DFT results

| compound | space group | case | lab value | functional | remark | result |
|---|---|---|---|---|---|---|
| monoclinic (P21/c) Hf0.5Zr0.5O2 with Ge on 25% of the cation sites | - | stress-free, one quasi-random Hf12Zr12Ge8O64 cell | - | DFT (LDA) | not checked against measurements; the monoclinic phase is strongly distorted | shortest axis of the pseudocubic unit cell 4.978 angstrom; b_pc (a_pc ≤ b_pc ≤ c_pc) 4.984 angstrom; longest cell edge in the pseudocubic setting 5.291 angstrom |
| gas-phase reaction Zr(N(CH3)2)4 + cyclo[NHSiH2NHSiH2] → Zr(NHSiH2NHSiH2N(CH3)2)(N(CH3)2)3 | - | second reactant: a molecular model of a silazane ring of two Si; surface modeled: silicon nitride | - | PBE0-D3(BJ)//ωB97X-D3(BJ) | not checked against measurements; the new group bends back onto the metal, which a surface may not allow; a structure keeps a stray imaginary mode | enthalpy change of the reaction at 298 K -130.3 kJ mol⁻¹ |
| monoclinic (P21/c) Hf0.5Zr0.5O2 with N on 6.25% of the anion sites and compensating vacancies on 3.12% of the O sites | - | stress-free, one quasi-random Hf16Zr16O58N4 cell | - | r2SCAN+rVV10 | not checked against measurements | direction-averaged optical permittivity 4.86 |
| clean Cu(111) | - | C atom (bonded to O and W; one of 4 alike) of intact adsorbed W(CO)6, coverage 1.14 per nm² | - | RPBE ΔSCF on r2SCAN+rVV10 geometries | its lab check passed, but had no case like this; at best metastable, as a reacted form is lower | C 1s BE (vs. E_F, one-point calibration to experiment) 286.10 eV |
| first transition state in the aqueous oxidation of the Si-Ge bond of Si(GeH3)F2-GeH3 (a cluster model of SiGe) by H2O2 | - | 3 further explicit waters, etchant at 1 mol/L, multistep oxidation; at this point: Si-O forms and H transfer | - | B3LYP-D4/C-PCM | - | Si-Ge bond distance (bond to the leaving group) 2.399 angstrom; modulus of the imaginary frequency ω_i 428 1/cm; forming Si–O bond distance 1.917 angstrom; bond angle between the attacking and departing groups 90 deg |
| acetic acid adsorbed on bare InP(110) | - | coverage 0.68 per nm², intact | - | HSE06-D3//r2SCAN+rVV10 | the same calculation in r2SCAN+rVV10 missed its lab check | adsorption energy E_ads (negative = exothermic) -1.12 eV |
| amorphous organosilicate dielectric (SiCOH) containing one -CH3 group per silicon atom (simulated as Si22C22O33H66) | - | reaction Si-CH3 + HCl → Si-Cl + CH4 of one molecule with one Si-CH3 bond, at one 1.84 Å bond picked as typical, with the attacked Si bonded to 3 O and 1 C, and the leaving C to 3 H and 1 Si at angles of 110°, 111° and 112° to the bond | - | PBE0-D3(BJ) on r2SCAN+rVV10 geometries | not checked against measurements; the glass is a bond-switching model | energy of the pre-reaction complex relative to the gas-phase molecule and the bare glass -0.41 eV |
| Hf-substituted Ruddlesden-Popper Sr4Ti3O10 (1 Hf on Ti sites per 2 f.u.) | - | stress-free, space group C2/m, the ideal Ruddlesden-Popper cell's axes a ≤ b | - | DFT-PBEsol | not checked against measurements | cell parameter a 3.906 angstrom; cell length b 3.906 angstrom; c 28.304 angstrom; formula unit volume V_fu 215.92 Å^3; mean metal–anion–metal bridging angle between octahedra 172.7 deg |
| pristine (001) facet of C54-type TiSi2 | - | surface Ti atom (bonded to 7 Si, and to Cl of the adsorbate; 0.1 Å above the adsorbate-free surface's top heavy atom) beside intact adsorbed AlCl3, coverage 0.64 per nm² | - | RPBE ΔSCF on r2SCAN+rVV10 geometries | its lab check passed, but had no case like this; the thin slab distorts; the surface is metastable, as it has a lower form; at best metastable, as a reacted form is lower; a bond of the surface opens | Ti 2p3/2 CLS relative to the substrate component 0.63 eV |
| the reaction MoOI* → MoO* + I* on Si-terminated hexagonal MoSi2(10-11) | - | - | - | optB88-vdW//rev-vdW-DF2 | the same calculation in rev-vdW-DF2 missed its lab check | activation barrier relative to the adsorbed reactant 0.86 eV |
| clean Pt(111) | - | full inhibitor layer of acetylacetone (enol) (bound by Hacac → C5H7O2* + ½ H2), 1.67 nm² cell, 2.4 molecules per nm² | - | optB88-vdW//r2SCAN+rVV10 | r2SCAN+rVV10 missed its lab check on layers' densities and losses; the first product reacted further | mean reaction energy per molecule -0.99 eV; reaction energy of putting back the most weakly held molecule -0.80 eV |
| TiO2 in its anatase form | - | (100) film at 0% biaxial strain, space group I41/amd, the ideal anatase cell's axes | - | r2SCAN+rVV10 | not checked against measurements | cell parameter a 3.775 angstrom; cell length b 3.775 angstrom; c 9.528 angstrom; formula unit volume V_fu 33.94 Å^3 |
| quartz (SiO2) | P3_221 | Ga_Si–H_i complex, net spin 1 μB at charge -1 and 0 μB at charge -2, in a metastable form at charge -1 | - | DFT-HSE06 | one charge is never the lowest (negative U); the pair isn't bound at some charges; such values missed their lab check | Franck–Condon shift d_FC in charge state -1, from the geometry of charge state -2 2.43 eV; Franck–Condon shift d_FC in charge state -2, from the geometry of charge state -1 2.55 eV |
| HNEtMe adsorbed on bare α-Al2O3(0001) | - | coverage 0.73 per nm², intact | - | r2SCAN+rVV10 | - | adsorption energy E_ads (negative = exothermic) -2.27 eV |
| O(2×2)/Ru(0001) surface with hcp-site O at 1/4 ML coverage | - | surface Ru atom (bonded to O and 9 Ru, and to N of the adsorbate; 1.1 Å below the adsorbate-free surface's top heavy atom; one of 2 alike) beside adsorbed atomic N, coverage 0.99 per nm² | - | r2SCAN on r2SCAN+rVV10 geometries | - | net Bader charge of the ruthenium atom in the ground state 0.44 e; Bader charge of Ru with the core hole (hole charge included) 0.10 e |
| Al(Me-amd)(CH3) adsorbed on Al/Sc-terminated Al3Sc(111) | - | Me-amd: N,N'-dimethylacetamidinate | - | rev-vdW-DF2 | - | d_min(Al_ads-Al_surf) 2.71 angstrom; shortest Al-Sc distance (adsorbate Al, surface Sc) 3.01 angstrom; shortest N-Sc distance (adsorbate N, surface Sc) 2.44 angstrom; d_max(Al-C) within the adsorbate 2.42 angstrom; aluminum–nitrogen bond length in the adsorbate 1.99 angstrom; d_max(C-N) within the adsorbate 1.47 angstrom |
| AlN | P6_3mc | S_N at the (11-20) prismatic stacking fault, with a shift of 1/2[1-101], charge +1 | - | DFT-r2SCAN | - | sulfur Bader net charge at the nearest site to the fault plane -1.73 e; nearest-neighbour distance of S at the site closest to the fault plane 2.177 angstrom; QTAIM charge of S at a site remote from the fault -1.74 e; distance between S and its closest neighboring atom, far from the fault 2.209 angstrom |
| BAs | F-43m | intrinsic Frank partial, Burgers vector 1/3⟨111⟩, line along ⟨110⟩, fault plane (111), core structure: 5/7 ring, with every atom fourfold, dipole array with cores 14 Å apart | - | DFT-r2SCAN | not checked against measurements; the cell has little or no gap, so it may not be converged | dislocation core energy per unit length (core radius r_c = b), average of the As and B cores 1.522 eV/Å; total energy per unit length of dislocation line, E_core + E_el + E_SF, As/B core average 1.988 eV/Å |
| reaction SiF3-OSi(OH)3 + HO2⁻ (aq, Si-O cleavage, anion O-O bond kept, SiO2 cluster model) | - | 3 further explicit waters, etchant at 1 mol/L, associative path | - | ωB97M-V/C-PCM//B3LYP-D4 | this method missed its lab check; the vibrations don't confirm a saddle | G_rel (TS5, H transfer, 25 °C, zero at separated reactants) -22.8 kJ mol⁻¹ |
| low-density a-InGaZnO4 (ρ = 5.53 g/cm³) | - | Ga atom (with a share of the trapped electrons; neighbours O at 1.92, 1.92 and 1.96 Å; nearest metal Zn at 2.51 Å; 1.74 Å from the defect) at an O vacancy (charge 0; the missing O was bonded to 1 In, 2 Ga and 1 Zn; nearest metals Zn at 1.5 Å, Ga at 1.7 Å, Ga at 2.3 Å, In at 2.4 Å and Ga at 3.7 Å) | - | r2SCAN ΔSCF | not checked against measurements; a learned potential made the glass | ΔE_B(Ga 2p) with respect to the pristine-film Ga average -0.22 eV |
| a-Al2O3/a-SiO2 stack | - | Al atom (bonded to 4 O at 1.75 to 1.80 Å; 2.4 Å from the defect's centre; 4.2 Å into the amorphous Al2O3 from the interface) at an O vacancy (charge +2; 4.4 Å into the amorphous Al2O3 from the interface) in a stack | - | DFT-HSE06 | one small model of the interface; includes a wider rearrangement of the stack | aluminum partial atomic charge (IAO scheme, ground state) 1.33 e |
| NiAs-type IrSn | P6_3/mmc | - | a = 3.988, c = 5.567 Å (NiAs type, 298 K) | DFT-PBEsol | - | a-axis lattice constant 3.9813 angstrom; c 5.5925 angstrom |
| clean Ir(111) | - | N atom (in C6H18HfN3; bonded to 2 C and Hf, and to Ir of the surface; one of 2 alike) of the adsorbed product of the step Hf(NMe2)4 → Hf(NMe2)3* + NMe2*, coverage 0.98 per nm² | - | PBEsol ΔSCF on r2SCAN+rVV10 geometries | not checked against measurements; the product may have lower forms | N 1s XPS chemical shift vs. N bonded to 2 C and Hf in tetrakis(dimethylamido)hafnium vapor with the work function of the adsorbate-free surface added 1.28 eV |
| ZB GaAs | - | Cl_i diffusion, path: the lowest for long-range travel, charge +1 | - | DFT-r2SCAN | a rival form or path lies close; this method missed its lab check | lowest principal value of the migration dipole tensor, P_saddle − ⟨P_ground⟩ with the ground state averaged over its orientations (positive when it dilates the lattice) -0.4 eV; middle eigenvalue of ΔP = P_saddle − ⟨P_ground state⟩, with ⟨ ⟩ the average over orientations (positive for lattice expansion) 0.0 eV; largest principal value of the saddle-point elastic dipole tensor relative to the orientationally averaged ground-state dipole tensor (positive for lattice expansion) 5.9 eV |
| gas-phase DI channel e⁻ + TeOCl → 2e⁻ + TeO⁺ + Cl | - | - | - | r2SCAN-D4//ωB97X-D3(BJ) | not checked against measurements | 0 K thermochemical limit for the reaction 12.08 eV |
| amorphous multicomponent oxide with In, Ga and Zn cations in a mole ratio of 2:3:1 | - | O atom (bonded to 1 In and 2 Ga at 1.82 to 2.25 Å), defect-free, quenched sample 2 | - | HSE06 on r2SCAN geometries | such values missed their lab check; a learned potential made the glass | ¹⁷O quadrupolar coupling constant C_Q 6.50 MHz |
| Si-I | - | Cr_i defect, charge +1, 5 unpaired electrons | - | DFT-HSE06 | - | diagonal element of the isotropic on-site force-constant matrix of Cr 6.4 eV/Å² |
| initially unpassivated aluminum (110) surface with oxygen adsorbed to an areal density of 2.2 atoms/nm² | - | 0.90 nm² cell | - | r2SCAN+rVV10 | from a provisional projection | bond-averaged O-Al ICOHP for added O atoms with Al coordination number 3 -5.02 eV; mean BO(O–Al) by ICOBI, added O bonded to 3 Al 0.49 |
| amorphous Ga-Zn oxide (Ga:Zn = 2:1) | - | Ga atom (bonded to 4 O; to 5 O without the defect; 3.48 Å from the defect) at an O vacancy (charge +2; the missing O was bonded to 3 Ga; nearest metals Ga at 2.4 Å, Ga at 2.5 Å, Ga at 2.6 Å, Ga at 2.8 Å and Zn at 3.0 Å) | - | DFT-r2SCAN | not checked against measurements; a learned potential made the glass; includes a lasting rearrangement of the glass; without the cell's charged background, about 0.2 eV higher per unit of positive charge; with the core hole its sign may differ | Ga 1s binding energy shift in the initial-state approximation, relative to the Ga mean in the pristine film -0.17 eV; Ga 1s binding energy shift in the initial-state approximation, relative to the same atom without the defect 0.00 eV |
| (Zn, W) co-doped monoclinic ZrO2 (P21/c) with 3.12% Zn and 3.12% W on the cation sites | - | stress-free, one quasi-random Zr30ZnWO64 cell | - | DFT-PBEsol | - | mean static relative permittivity at constant strain 21.5; smallest eigenvalue of the static ε_r tensor at zero strain change 17.7; ε_2^S (static, ε_1^S ≤ ε_2^S ≤ ε_3^S, principal values) 22.5; ε_max^S (static, largest principal value) 24.4 |
| amorphous indium gallium oxide with an atomic In:Ga ratio of 1:2 | - | O vacancy (charge +1; the missing O was bonded to 2 Ga; nearest metals Ga at 1.7 Å, Ga at 1.9 Å, Ga at 2.6 Å, In at 3.3 Å and In at 3.6 Å) | - | DFT-HSE06 | not checked against measurements; a learned potential made the glass | relative energy referenced to the average of the two adjacent charge states (if positive, not stable at any Fermi level) 0.38 eV |
| clean W(110) | - | surface W atom (bonded to 10 W, and to 2 N of the adsorbate; level with the adsorbate-free surface's top heavy atom; one of 2 alike) beside reacted N2O (split into N2 (on W) and O (on W)), coverage 0.88 per nm² | - | RPBE ΔSCF on r2SCAN+rVV10 geometries | its lab check passed, but had no case like this; other products may be lower | W 4f7/2 BE (vs. E_F, one-point calibration to experiment) 31.45 eV; W 4f7/2 CLS relative to the substrate component 0.06 eV |